Simulation summary

Task: estimate the ωB97X-D3(BJ) result for the product complex of the gas-phase ligand exchange Nb(CH3)3Cl2 + Zn(C2H5)2 → Nb(C2H5)(CH3)3Cl + Zn(C2H5)Cl (singlet).
Answer: Cl-Zn Mayer bond order (additional bond between the two reactants) 0.50 and total Hirshfeld charge on the first reactant's atoms -0.14 e